P4$_2$/mnm IrO$_2$ (100) covered by R-3c LaAlO$_3$ (10-14) (distorted by relaxation) | r2SCAN+rVV10 (remark: an idealized interface; this method failed its lab check) | frozen-ion inverse interfacial capacitance: 1.7 m²/F | added EOT (electronic response only): 0.6 angstrom
P4$_1$2$_1$2 SiO$_2$ (101) covered by P-6m2 MoP (10-11) | r2SCAN+rVV10 | closest atomic contact across the interface: 2.04 angstrom | interface dipole potential: -3.32 eV
GaAs$_{0.3125}$P$_{0.5625}$Sb$_{0.125}$/ZnSe interface, pseudomorphic on Ge(110) | HSE06 with spin–orbit coupling (remark: this method failed a lab check: barrier for electrons) | electron barrier from GaAs$_{0.3125}$P$_{0.5625}$Sb$_{0.125}$ into ZnSe: -0.155 eV
N in place of Si at the interface of CoSi2(111) on Si(111), type A, 1.95×10¹⁴ per cm² | HSE (remark: another sort of site lies lower; an idealized interface; the same calculation in r2SCAN failed its lab check) | Schottky barrier height for electrons, φ$_{Bn}$: 0.53 eV | Schottky barrier height for holes: 0.63 eV
interface between W (110) and AlF$_3$ (01−12) | r2SCAN+rVV10 | interlayer distance at the interface: 2.08 angstrom
GaAs$_{1-x}$Sb$_x$ (x = 0.375)/AlAs$_{1-x}$Sb$_x$ (x = 0.4375) interface, pseudomorphic on GaAs$_{0.625}$Sb$_{0.375}$(001) | HSE06 with spin–orbit coupling | electron barrier from GaAs$_{0.625}$Sb$_{0.375}$ into AlAs$_{0.5625}$Sb$_{0.4375}$: 0.330 eV | hole barrier from GaAs$_{0.625}$Sb$_{0.375}$ into AlAs$_{0.5625}$Sb$_{0.4375}$: 0.409 eV | computed bandgap of GaAs$_{0.625}$Sb$_{0.375}$: 0.766 eV | computed bandgap of AlAs$_{0.5625}$Sb$_{0.4375}$: 1.505 eV
film of ScAu on diamond (111) | r²SCAN | interface energy E$_{int}$: 2.67 J/m²
P-4m2 Ga2AsP(112) [zincblende (110)] on F-43m GaN(110) | r2SCAN+rVV10 with HSE06 band edges | hole barrier from Ga$_2$AsP into GaN: 1.48 eV | electron barrier from GaN into Ga$_2$AsP: 0.23 eV
cubic MnSe(100) grown on rhombohedral BaSnF6(10-10) | r2SCAN+rVV10 | W$_{sep}$: 0.37 J/m² | closest atomic contact across the interface: 2.11 angstrom | interface dipole potential: -0.34 eV
C2/m MnPS$_3$ (001) covered by P-3m1 Ta$_2$C (0001) | r2SCAN+rVV10 (remark: this method failed a lab check: work of separation) | W$_{sep}$: 2.78 J/m²
F-43m TiCoSb (100) covered by R-3m Bi (01-15) | r2SCAN+rVV10 with HSE06 band edges (remark: this method failed a lab check: a barrier's change between two metals on one substrate) | electron barrier height: 0.68 eV | hole barrier height: 0.72 eV
RhW in contact with amorphous HfO$_2$ | r2SCAN with HSE06 band edges (remark: a learned potential made the glass; doubtful) | hole barrier height: 3.654 eV
interface between Tl (0001) and MgO (110) | r2SCAN+rVV10 with HSE06 band edges | electron barrier height: 3.04 eV
R-3m BaTiF6(11-20) on R-3m Bi2Se3(0001) | r2SCAN+rVV10 | W$_{sep}$: 0.19 J/m² | closest atomic contact across the interface: 2.91 angstrom | interface dipole potential: 0.13 eV
amorphous P$_{0.7}$Ti$_{0.3}$O$_{2.35}$–Ge$_7$Sn interface | dielectric-dependent PBE0 (remark: a learned potential made the glass; this method failed its lab check) | computed gate dielectric bandgap: 6.182 eV
Pt in place of Zr at the interface of ZrB2(0001) on GaN(0001), 2.85×10¹⁴ per cm² | r²SCAN (remark: the cell has a built-in field; a lone dopant may differ; an idealized interface; this method failed its lab check on Si and Ge) | Schottky barrier height for electrons, φ$_{Bn}$: 0.66 eV | Schottky barrier height for holes: 1.69 eV
F-43m BN (100) covered by Fm-3m LaS (100) | r2SCAN+rVV10 (remark: this method failed a lab check: work of separation) | W$_{sep}$: 2.79 J/m²
6H SiC(10-10) on Fm-3m PbS(100) | r2SCAN+rVV10 with HSE06 band edges | hole barrier from SiC into PbS: -1.35 eV
Sn(100) on TiO2(101) (rutile structure) | r2SCAN+rVV10 | interlayer distance at the interface: 2.38 angstrom
crystalline W$_3$TaC$_4$ in contact with amorphous Al$_2$O$_3$, interfacial oxygen 4.5 nm⁻² | r2SCAN with HSE06 band edges (remark: a learned potential made the glass; doubtful) | hole barrier height: 4.071 eV
C2/c BiVO$_4$ (010) covered by P6$_3$mc CdSe (11-20) | r2SCAN+rVV10 | W$_{sep}$: 0.62 J/m² | closest atomic contact across the interface: 2.30 angstrom | interface dipole potential: -0.42 eV
Zr3Si2 on Si(111), with segregated C | r²SCAN | interface energy E$_{int}$: 0.54 J/m²
Imma Zn$_2$SnO$_4$ (010) [spinel (110)] covered by Im-3m Cr (100) | r2SCAN+rVV10 (remark: this method failed a lab check: work of separation) | W$_{sep}$: 3.19 J/m²
P-4m2 InGaAs2(100) [zincblende (110)] on I-42d CdSnP2(110) | r2SCAN+rVV10 (remark: not checked against measurements) | hole barrier from InGaAs$_2$ into CdSnP$_2$: 0.38 eV | electron barrier from CdSnP$_2$ into InGaAs$_2$: -0.22 eV
InP/Hg$_{0.3125}$Cd$_{0.6875}$S$_{0.5625}$Se$_{0.4375}$ interface, pseudomorphic on InP(110) | HSE06 with spin–orbit coupling (remark: this method failed a lab check: barrier for electrons) | electron barrier from InP into Hg$_{0.3125}$Cd$_{0.6875}$S$_{0.5625}$Se$_{0.4375}$: -0.553 eV
P-4m2 HgCdTe2(001) [zincblende (100)] on P4/nmm ThOSe(001) | r2SCAN+rVV10 | W$_{sep}$: 0.25 J/m² | closest atomic contact across the interface: 3.42 angstrom | interface dipole potential: -0.03 eV
CdTe/Hg0.625Cd0.375Se0.0625Te0.9375 on CdTe(001) | HSE06 with spin–orbit coupling | electron barrier from CdTe into Hg$_{0.625}$Cd$_{0.375}$Se$_{0.0625}$Te$_{0.9375}$: -0.798 eV | hole barrier from CdTe into Hg$_{0.625}$Cd$_{0.375}$Se$_{0.0625}$Te$_{0.9375}$: -0.295 eV | computed bandgap of CdTe: 1.266 eV | computed bandgap of Hg$_{0.625}$Cd$_{0.375}$Se$_{0.0625}$Te$_{0.9375}$: 0.173 eV
F-43m BeTe(110) on I-42d CuInSe2(110), fit 2 | r2SCAN+rVV10 with dielectric-dependent hybrid r2SCAN band edges (remark: this method missed its lab check) | hole barrier from BeTe into CuInSe$_2$: -0.35 eV | electron barrier from CuInSe$_2$ into BeTe: 1.60 eV
crystalline WC in contact with amorphous HfSiO$_4$, interfacial oxygen 4.5 nm⁻² | r2SCAN with HSE06 band edges (remark: a learned potential made the glass; doubtful) | hole barrier height: 2.939 eV
ErSi on Si(111), with segregated Be | r2SCAN with HSE06 band edges (remark: this method failed its lab check; 4f levels left out) | electron barrier height: 0.53 eV | hole barrier height: 0.59 eV
I4/mmm SrO$_2$ (001) covered by R32 Ni$_3$Se$_2$ (01-12) | r2SCAN+rVV10 with HSE06 band edges (remark: this method failed a lab check: a barrier's change between two metals on one substrate) | electron barrier height: 3.48 eV | hole barrier height: 1.23 eV
film of Yb on F-terminated diamond (001) | r2SCAN with HSE06 band edges (remark: this method failed its lab check) | electron barrier height: 0.32 eV | hole barrier height: 4.97 eV